Calculated properties

Calculations on CH2C* on Si-terminated IrSi(011) (setting with b < a < c) with optB88-vdW//rev-vdW-DF2 (remark: the same calculation in rev-vdW-DF2 missed its lab check) yield a reaction energy of formation from gaseous CH4 and gaseous H2 of 2.50 eV.
With optB88-vdW//rev-vdW-DF2, we obtain for CH2NH2/RhSi(011) (MnP-type, Si-terminated, axes b < a < c) (remark: the same calculation in rev-vdW-DF2 missed its lab check) an energy of formation from CH4(g), NH3(g) and H2(g) of 0.42 eV.
Calculations on SiHCl2 on Si-precovered (8.8 nm⁻²), Si-terminated C54-TiSi2(111) (A = 1.36 nm²) with optB88-vdW//rev-vdW-DF2 (remark: the same calculation in rev-vdW-DF2 missed its lab check on clean surfaces) yield an energy of formation from HCl(g), SiH4(g) and H2(g) of -2.38 eV and a ΔΔE_ads vs. clean surface (positive = weaker binding) of -0.04 eV.
With optB88-vdW//rev-vdW-DF2, we obtain for RuO3(OH)_ads on ruthenium (0001) (remark: the same calculation in rev-vdW-DF2 missed its lab check; some starts fell apart, so it may be short-lived) a formation energy, ΔE_form, using solid Ru, H2O gas and H2 gas as references of 0.72 eV.
Calculations on Ir(C2H4)(acac) adsorbed on the Ir(211) surface (acac: acetylacetonate) with r²SCAN+rVV10//rev-vdW-DF2 (remark: the same calculation in rev-vdW-DF2 missed its lab check) yield an E_f (vs. Ir(s), CH4(g), H2O(g), H2(g)) of 4.90 eV.
With rev-vdW-DF2, we obtain for OSiO on the Si-terminated (10-12) surface of TaSi2 (remark: this method missed its lab check) an energy of formation from H2O(g), SiH4(g) and H2(g) of -2.58 eV.
With RPBE//rev-vdW-DF2, we obtain for CHCHCHCHC_ads on molybdenum (321) (remark: the same calculation in rev-vdW-DF2 missed its lab check) a reaction energy of formation from gaseous CH4 and gaseous H2 of 5.14 eV.
Calculations on the molecular O2 interstitial defect in amorphous InZnO (In/Zn = 2/1) (at a site beside a void where it rests at charge 0 as a triplet O2 molecule, with O bonded to Zn at 2.18 Å, In at 2.62 Å, and O bonded to In at 2.59 Å, Fermi level at the conduction band minimum, against O2 gas) with HSE06 (remark: a learned potential made the glass; not checked against measurements, and a related check on crystals missed; without dispersion; one site in one model) yield an energy of formation for charge state 0 of 2.07 eV and an energy of formation for charge state -2 of 1.19 eV.
With rev-vdW-DF2, we obtain for Rh(CH2CHCH) adsorbed on Rh(111) (remark: this method missed its lab check) a formation energy, ΔE_form, using solid Rh, CH4 gas and H2 gas as references of 3.39 eV.
With HSE06, we obtain for amorphous InGaZnO4 with one O atom replaced by N (average over 3 sites with 3 In and 1 Ga in the defect anion's first shell, εF at the CBM, chemical potentials ½E(N2) and ½E(O2)) (remark: a learned potential made the glass; not checked against measurements, and a related check on crystals missed; a single hole may be bound too weakly) an energy of formation for charge state 0 of 5.05 eV.
Calculations on nitrogen substituting for oxygen in amorphous indium gallium zinc oxide (In:Ga:Zn = 10:1:1) (site-averaged, EF at the CBM, relative to ½N2 and ½O2) with r²SCAN (remark: a learned potential made the glass; not checked against measurements, and a related check on crystals missed) yield an energy of formation for charge state +1 of 5.00 eV and an energy of formation for charge state -1 of 4.50 eV.
With rev-vdW-DF2, we obtain for Al(C2H5)2Cp adsorbed on Al/Rh-terminated RhAl(110) (remark: this method missed its lab check) a formation energy (against Al(C2H5)2Cp(g)) of -2.58 eV and a formation energy, ΔE_form, using solid Al, CH4 gas and H2 gas as references of 6.05 eV.
Calculations on CH3NH adsorbed on Co(0001) with RPBE//rev-vdW-DF2 (remark: the same calculation in rev-vdW-DF2 missed its lab check) yield an energy of formation from CH4(g), NH3(g) and H2(g) of 1.35 eV.
With RPBE//rev-vdW-DF2, we obtain for CH3CH2CHC* on Al/Ni-terminated NiAl(110) (remark: the same calculation in rev-vdW-DF2 missed its lab check) a reaction energy of formation from gaseous CH4 and gaseous H2 of 4.85 eV.
Calculations on amorphous indium gallium zinc oxide (In:Ga:Zn = 1:4:1 in atomic ratio) with interstitial chlorine (site where it sits as a chloride ion in charge state -1, Cl bonded to Ga at 2.32 Å and In at 2.61 Å, EF at the CBM, relative to ½Cl2) with HSE06 (relaxed in HSE06) (remark: a learned potential made the glass; not checked against measurements; one site in one model; includes a lasting rearrangement of the glass) yield an energy of formation for charge state -1 of -1.73 eV.
With HISS, we obtain for interstitial H near the interface of nitrided SiO2 on 4H-SiC(11-20) (5.3 Å into the 4H-SiC from interface 2, bonded to 1 C + 1 Si at charge +1, bonded to 4 Si at charge -1, Fermi level at the VBM of 4H-SiC, against H2 molecules) (remark: one site in one model; its depth differs with its charge; not checked against measurements) a formation energy for a defect charge of -1 of 4.67 eV.